First-principles data

Calculations on GeSi₅C₂ in Pm with DFT-r2SCAN (remark: doubtful: it includes the strain energy of another functional's geometry) yield a heat of formation of 0.37 eV atom⁻¹.
Calculations on Ba₆CdBiSb in P6̄ with DFT-PBEsol yield a heat of formation of -0.63 eV atom⁻¹.
With PET-OMat-S (machine-learned potential), we obtain for Ru3Rh2NiAl2 in P4/mmm a heat of formation of -0.23 eV atom⁻¹.
With WC, we obtain for Hf₃Si₃N₈ in C2 (remark: doubtful: it includes the strain energy of another functional's geometry) a heat of formation of -1.24 eV atom⁻¹.
Calculations on NaCaLuF₆ in P3 with r²SCAN+rVV10 (remark: doubtful: it includes the strain energy of another functional's geometry) yield a heat of formation of -4.13 eV atom⁻¹.
Calculations on LiMgSc₈Cu₂Zn₄ in P2/m with DFT-r2SCAN yield a heat of formation of -0.27 eV atom⁻¹.
Calculations on Ta₂IrGe₂ in P4/mbm with DFT-PBEsol yield a heat of formation of -0.24 eV atom⁻¹.
Calculations on Sc4AuAg2Al in R-3m with DFT (LDA) (remark: doubtful: it includes the strain energy of another functional's geometry) yield a heat of formation of -0.49 eV atom⁻¹.